Computed values

Calculations on ordered Al0.375In0.125Ga0.5P0.75Sb0.25 (Pm) with r²SCAN (remark: doubtful: the gap is so narrow that the bands may be inverted) yield a CBM effective mass of 0.14 m_0.
With r²SCAN, we obtain for CaLaCuTe3 (P21/m) a CBM effective mass of 0.46 m_0.
Calculations on BiSeCl (Pnma) with r²SCAN yield a CBM effective mass of 0.42 m_0.
Calculations on a sheet of WMo2S5Te (Cm) (2 layers) with HSE12s yield a CBM effective mass of 0.42 m_0.
With r2SCAN+rVV10, we obtain for CuAsSe2 (Pnma) a CBM effective mass of 0.31 m_0.
With r²SCAN, we obtain for K2FeNiCl6 (C2) a CBM effective mass of 3.94 m_0.
With rVV10, we obtain for a two-dimensional (2D) nanosheet of Ga6Te4SeS (Cm) (2-layer slab) a CBM effective mass of 0.27 m_0.
Calculations on Al5Ga3As6Sb2 (Cm) with r²SCAN yield a CBM effective mass of 0.11 m_0.